DFT results

clean (110) facet of Mo, reaction Mo(NtBu)2(NMe2)2 → Mo(NtBu)2(NMe2)* + NMe2* (Mo(NtBu)2(NMe2)2 = bis(tert-butylimido)bis(dimethylamido)molybdenum) at a full inhibitor layer of ethanol (bound by EtOH → C2H5O* + ½ H2; 5.9 per nm²), lateral cell area: 1.54 nm² by optB88-vdW//r²SCAN+rVV10 (remark: not checked against measurements; a product has no bond to the surface, and might desorb; the inhibitors move aside, over an unknown barrier) => final-state energy with products adsorbed, relative to reactants at infinite separation 0.64 eV
otherwise H-covered Si(001)-2×1, strained by +3.0% in its plane, reaction Cl* + H* → HCl(g) (recombinative desorption; both atoms leave one Si atom) with both atoms from the first of two neighbouring top atoms that aren't dimerised (SiH-Cl and SiH-H), 2.51 nm² cell by HSE06-D3(BJ)//r²SCAN+rVV10 (remark: not checked against measurements) => reaction energy with products at infinite separation 2.54 eV, surface reaction energy excluding product desorption 2.21 eV, energy cost of desorbing the gaseous product from the surface 0.33 eV